Calculations on MoW2TaN4 (space group Amm2, no. 38) with PET-OMat-S (machine-learned potential) yield a formation energy from the elements of -0.53 eV per atom.

With GFN1-xTB (tight binding), we obtain for Ni3CoSi4 (space group Pm, no. 6) (ε_[010] = +2%, uniaxial) (remark: doubtful: it relaxed to a cell whose proportions differ from the given one's by over 8%) a strain energy Es of 1.147 meV atom⁻¹ and a uniaxial stress (+ tensile, − compressive) of 1.382 GPa.

Calculations on VGaO4 (space group Cmmm, no. 65) with LAK yield a CBM effective mass of 0.85 m_e.

Calculations on defect chalcopyrite Ga2HgSe4 with PBEsol yield a mean atomic volume of 25.5 Å³ per atom.